Calculated properties

Crystal & Symmetry & Case & Theory & Result \\
\hline
hexagonal Sn1 Ti2 & P6$_{3}$/mmc, #194 & Lu atom occupying a Ti lattice site (LuTi) (11-fold site), x_Lu = 25% & DFT (r2SCAN) & density of states N(E) averaged over approximately E$_{F}$ ± 0.4 eV 0.906 states/eV per atom \\
monoclinic Hf3 N8 Sc6 Ti1 & Cm, #8 & - & DFT-PBEsol & density of states N(E) averaged over approximately E$_{F}$ ± 0.4 eV 0.347 states/eV per atom; energy of mixing ΔE$_{mix}$ (reference states: Sc$_{3}$Hf$_{2}$N$_{4}$ and Sc$_{3}$Ti$_{2}$N$_{4}$, both in space group R$\bar{3}$m) 5.277 meV per atom \\
tetragonal Al3 Co1 Ni3 Pt1 & P4mm, #99 & - & r2SCAN+rVV10 & density of states N(E) averaged over approximately E$_{F}$ ± 0.4 eV 0.655 states/eV per atom \\
orthorhombic As1 Pd2 Sc5 & Fmmm, #69 & - & DFT-PBEsol & density of states N(E) averaged over approximately E$_{F}$ ± 0.4 eV 0.964 states/eV per atom \\
rhombohedral Ag3 Cu2 & R$\bar{3}$m, #166 & - & DFT (LDA) & density of states N(E) averaged over approximately E$_{F}$ ± 0.4 eV 0.283 states/eV per atom \\
Mn2Ge & P63/mmc & - & hybrid DFT (HSE06) & density of states N(E) averaged over approximately E$_{F}$ ± 0.4 eV 0.330 states/eV per atom; spin polarisation in the vicinity of the Fermi level -27.94 %; maximum local spin moment 3.515 μ_B \\
trigonal Ag2 Au3 In4 & P3m1, #156 & neutral In-on-Ag antisite (InAg) (10-fold site), 36-atom supercell & optB88-vdW & density of states N(E) averaged over approximately E$_{F}$ ± 0.4 eV 0.346 states/eV per atom \\
tetragonal In5 Mg1 Se8 & I$\bar{4}$m2, #119 & neutral C interstitial (C$_{i}$), 28-atom supercell & DFT-PBEsol & density of states N(E) averaged over approximately E$_{F}$ ± 0.4 eV 0.127 states/eV per atom \\
MgY3N & Pm-3m & neutral Y interstitial, 40-atom cell & DFT-PBEsol & density of states N(E) averaged over approximately E$_{F}$ ± 0.4 eV 0.783 states/eV per atom \\
monoclinic Co4 Mo1 Ta1 & C2/m, #12 & neutral Mo-on-Co antisite (MoCo) (site 1 of 3), 36-atom supercell & DFT (r2SCAN) & density of states N(E) averaged over approximately E$_{F}$ ± 0.4 eV 1.069 states/eV per atom; spin polarisation in the vicinity of the Fermi level -16.60 %; net magnetic moment of the simulation cell (spin only) 41.61 μ_B; maximum local spin moment 1.857 μ_B \\
trigonal Co9 Mo1 Ta2 & P$\bar{3}$m1, #164 & neutral Ta monovacancy (VTa), 36-atom supercell & DFT-PBEsol & density of states N(E) averaged over approximately E$_{F}$ ± 0.4 eV 1.256 states/eV per atom \\
tetragonal Ba2 S2 Se2 Ta1 & I4/mmm, #139 & - & hybrid DFT (HSE06) & density of states N(E) averaged over approximately E$_{F}$ ± 0.4 eV 0.337 states/eV per atom \\